First-principles data

## NiBr3 (space group R-3)
rev-vdW-DF2 results
volume: 24.5 Å³ per atom